Simulation summary

TaF5* → TaF4* + F* on Si-terminated TaSi2(10-12) with 15.7 Si/nm² preadsorbed, simulation cell of 1.53 nm² in the surface plane by r2SCAN+rVV10//rev-vdW-DF2 (remark: the same calculation in rev-vdW-DF2 missed its lab check on clean surfaces' barriers; the surface itself rearranges; the layer rearranges into a lower form than its reference; the layer has a lower arrangement that the search missed; the layer is metastable) => reverse activation energy relative to the separately adsorbed products 0.08 eV
the reaction H2O* → OH* + H* on Ir(211) precovered with 14.6 F per nm², 1.09 nm² cell by rev-vdW-DF2 (remark: this method missed its lab check on clean surfaces' barriers; the layer rearranges into a lower form than its reference; the layer rearranges into a higher form than its reference, and a lower one may exist; the layer has a lower arrangement that the search missed; the barrier may be too high, as the path starts above the reactants' lowest state) => reverse activation energy relative to the separately adsorbed products 0.78 eV